HSE06 run on indium gallium antimonide InGa2Sb3 in C2221, orthorhombic, (110) surface plane, d_slab = 12.0 Å (remark: doubtful: it includes the strain energy of another functional's geometry) finished: γ_surf = 0.36 J/m^2
GGA-PBEsol run on Nb4Ru5Ni in C2/m, (100) surface, 13.4 Å film finished: γ_surf = 2.89 J/m^2
r2SCAN+SOC run on Rh-Sn compound RhSn in P63/mmc, hexagonal, (11-20) surface plane, d_slab = 7.8 Å (remark: doubtful: it includes the strain energy of another functional's geometry) finished: γ_surf = 1.43 J/m^2
r2SCAN+SOC run on Ba-Mg-In compound Ba4MgIn in P4/mmm, tetragonal, (110) surface plane, d_slab = 6.0 Å (remark: doubtful: it includes the strain energy of another functional's geometry) finished: γ_surf = 0.38 J/m^2
PET-OMat-S (machine-learned potential) run on Ta-Ni-Al compound Ta2NiAl3 in P63/mmc, hexagonal, (10-10) surface plane, d_slab = 4.4 Å finished: γ_surf = 2.01 J/m^2
rev-vdW-DF2 run on scandium titanium ruthenium silicide Sc2TiRu3Si3 in Amm2, orthorhombic, (010) surface plane, d_slab = 17.4 Å (remark: doubtful: it includes the strain energy of another functional's geometry) finished: γ_surf = 2.41 J/m^2
r2SCAN+rVV10 run on Pd2In in C2/m, (110) surface, 14.7 Å film finished: γ_surf = 1.77 J/m^2
HISS run on BaPdSi3 in I4mm, (100) surface, 4.4 Å film (remark: doubtful: it includes the strain energy of another functional's geometry) finished: γ_surf = 0.84 J/m^2
r²SCAN run on Mg-Y-Pd-Ag compound MgYPdAg in F-43m, cubic, (110) surface plane, d_slab = 7.2 Å finished: γ_surf = 1.00 J/m^2
PET-OMat-S (machine-learned potential) run on Ba-Cu-In compound BaCu2In in R-3m, rhombohedral, (11-20) surface plane, d_slab = 4.5 Å finished: γ_surf = 0.64 J/m^2
EAM (force field) run on Ag-Cu compound Ag4Cu in Cmcm, orthorhombic, (001) surface plane, d_slab = 4.0 Å finished: γ_surf = 0.98 J/m^2
r²SCAN run on Sc3RhGaAl2Sn2(010) in Amm2, orthorhombic, d_slab = 17.9 Å finished: γ_surf = 1.06 J/m^2
r²SCAN run on Fe-Pd-Ni compound Fe2PdNi2 in P4/mbm, tetragonal, (100) surface plane, d_slab = 6.7 Å (remark: doubtful: it includes the strain energy of another functional's geometry) finished: γ_surf = 2.06 J/m^2
r2SCAN+SOC run on Sc5AsTe5(100) in C2/m, monoclinic, d_slab = 18.1 Å (remark: doubtful: it includes the strain energy of another functional's geometry) finished: γ_surf = 0.97 J/m^2
HSE06 run on calcium cobalt fluoride CaCoF4 in I41/a, tetragonal, (001) surface plane, d_slab = 10.9 Å finished: γ_surf = 0.49 J/m^2
HSE06 run on YScPd2 in Fm-3m, (110) surface, 7.1 Å film (remark: doubtful: it includes the strain energy of another functional's geometry) finished: γ_surf = 1.11 J/m^2